Computed values

Compound; Symmetry; Case; Method; Remark; Surface energy [J/m²]
rutile SnO2; P42/mnm; (100) surface, 4.8 Å film; PBEsol; -; 1.29
Ni₄TiW(1 0 0) surface; C2/m; 7.8 Å film; WC; doubtful: it includes the strain energy of another functional's geometry; 3.20
CIn₂O(112̄0) surface; P3m1; 7.4 Å film; MACE-MPA-0 (machine-learned potential); -; 0.89
LiNiSSe(112̄0) surface; P3m1; 3.5 Å film; PBE+rVV10L; doubtful: it includes the strain energy of another functional's geometry; 0.46
rutile iridium oxide(1 0 0) surface; -; 9.1 Å film; PBE; -; 1.91
CdMgTe₂(112̄0) surface; P3m1; 9.1 Å film; PBEsol; -; 0.28
B₂FeNi(0 1 0) surface; Amm2; 8.6 Å film; PBEsol; -; 3.30
Al₂SSe(1 0 0) surface; Pmn2₁; 9.4 Å film; PBE; -; 0.57